PBEsol gives BiNaO3 [R3c] (using the NaNbO3 cell parameters) a shear modulus (Hill average) of 57.30 GPa, a Young's modulus (Hill average) of 153.3 GPa, an elastic constant C11 of 248.3 GPa, an elastic constant C12 of 124.5 GPa and an elastic constant C13 of 123.4 GPa. PBEsol predicts that GeO8SiSn2 [Cmm2] (-1.5% (010) biaxial strain) has an energy relative to the unstrained cell of 9.518 meV/atom and a mean in-plane stress, positive in tension of -9.627 GPa. rev-vdW-DF2 gives HO [P41212] (remark: doubtful) a mean electron mass of 2.40 m_e. PBEsol gives LuNbO4 [P-4m2] (at 20 gigapascals) (remark: doubtful) a lattice constant c of 5.029 Å. PW91 gives BNi3 [R-3c] (using the Ni3C cell parameters) (remark: doubtful) a density of states within about 0.2 eV of the Fermi level of 0.466 states/eV per atom. HSE06@PBE gives rutile O2Sn [P42/mnm] (-1% (001) biaxial strain) a theoretical smallest direct gap of 2.832 eV. Experimentally, unstrained O2Sn (tetragonal, P42/mnm) has a band gap of 3.6 eV. PBEsol gives GaO3Sc [R3c] (uniaxially strained by -1% along [0001]) a lattice constant a of 5.186 Å, a lattice constant c of 13.60 Å, a density of 5.116 g/cm³, a mean distance to the nearest neighbour of 1.959 Å, a shortest distance from Ga to its first shell of neighbours of 1.934 Å and a longest distance from Ga to its first shell of neighbours of 2.099 Å. PET-MAD-S 1.6 (machine-learned potential) predicts that In2N5Sc3 [I4/mmm] has a shear modulus (Hill average) of 130.2 GPa, a Young's modulus (Hill average) of 319.0 GPa, an elastic constant C11 of 386.8 GPa, an elastic constant C12 of 72.06 GPa, an elastic constant C13 of 125.3 GPa and an elastic constant C33 of 321.8 GPa. r²SCAN gives AlAs6Ga2In3 [Cm] (remark: doubtful: the gap is so narrow that the bands may be inverted) a hole mass (harmonic mean over directions) of 0.068 m_e. PBEsol gives HfNbO8Ti2 [P2] a volume of 12.4 Å³/atom. PBEsol predicts that CuS3Ta [Pnma] (+2% (001) biaxial strain) (remark: doubtful) has a mean in-plane stress, positive in tension of 2.264 GPa. LDA predicts that SnGe [P63mc] (+1.2% uniaxial strain along [0001]) has a lowest optical phonon at the zone centre (negative if imaginary) of 42.50 cm⁻¹. PBEsol gives SnSi3C2Ge2 [Pmm2] a volume of 16.3 Å³/atom. PBE gives CGePbSn [Pmm2] a density of states within about 0.2 eV of the Fermi level of 0.371 states/eV per atom, a mean Fermi velocity of 6.096 10⁵ m/s, a shear modulus (Hill average) of 18.63 GPa, a Young's modulus (Hill average) of 49.98 GPa, a Poisson's ratio (Hill average) of 0.341 and a longitudinal speed of sound in a polycrystal of 3.328 km/s. PBEsol predicts that Pb2ZrSnO6 [Amm2] (-3% biaxial strain in the (100) plane, other dimensions held) has a mean electron mass of 0.32 m_e. optB88-vdW gives BiPbAsI2 [P-6m2] (remark: without LO-TO splitting) a top optical phonon of 170 cm-1.